{"compound": "tetragonal CdRb3H5", "space_group": "I4/mcm", "system": "under biaxial strain of +2.4% in the (001) plane", "method": "revM06", "calculated band gap [eV]": 5.66}
{"compound": "TlMgInCl6", "space_group": "P312", "method": "B3PW91", "calculated band gap [eV]": 4.96}
{"compound": "hexagonal Nb3Ta2C2N3", "space_group": "P-6m2", "method": "DFT-HSE06", "calculated band gap [eV]": 0.00}
{"compound": "monoclinic SnPb3S4", "space_group": "C2/m", "method": "DFT (LDA)", "calculated band gap [eV]": 0.00}
{"compound": "rhombohedral Ga2Zn6Ca3Sr", "space_group": "R3m", "method": "DFT-PBEsol", "calculated band gap [eV]": 0.00}
{"compound": "trigonal Al2BAs3", "space_group": "P3m1", "system": "under biaxial strain of +3% in the (0001) plane", "method": "DFT-PBEsol", "calculated band gap [eV]": 0.22}
{"compound": "cubic Ir7Zr", "space_group": "Fm-3m", "method": "DFT (LDA)", "calculated band gap [eV]": 0.00}
{"compound": "tetragonal sodium cadmium orthophosphate", "space_group": "I-4", "system": "under biaxial strain of -3% in the (100) plane", "method": "DFT-HSE06", "calculated band gap [eV]": 4.92}